DFT results

We ran DFT (r2SCAN) on the (11-20) surface of Ti2AgAl3 (P3m1) (4.4 Å film) and found that its surface energy per unit area is 1.44 J/m^2.

We ran DFT-PBEsol on the (010) surface of TiCoSi (P21/m) (5.5 Å film) and found that its surface energy per unit area is 2.89 J/m^2.

When the (010) facet of AlInN2 (Pna21) (d_slab = 10.0 Å) is calculated with AM05 (remark: doubtful: it includes the strain energy of another functional's geometry), the surface energy per unit area is 1.89 J/m^2.

We ran TM on the (100) surface of BPSe4 (I-4) (11.2 Å film) and found that its surface energy per unit area is 0.38 J/m^2.

When the (100) facet of Sn2SrZn2 (P21/m) (d_slab = 18.7 Å) is calculated with DFT (r2SCAN), the surface energy per unit area is 0.63 J/m^2.

When the (11-20) facet of Bi2NiPt (P-3m1) (d_slab = 6.4 Å) is calculated with MACE-MPA-0 (machine-learned potential), the surface energy per unit area is 0.68 J/m^2.

When the (100) surface of RbIO2F2 (Pca21) (4.2 Å film) is calculated with DFT (r2SCAN), the surface energy per unit area is 0.18 J/m^2.

We ran DFT-PBEsol on the (010) surface of YSeO3F (P21/m) (7.0 Å film) and found that its surface energy per unit area is 0.41 J/m^2.